Within vdW-DF-cx, monoclinic Ta2Mo (C2/m) is found to have a mean density of states in a window of roughly ±0.2 eV centred on EF of 0.929 states/eV per atom and an avg. Fermi velocity vF of 4.944 10⁵ m/s.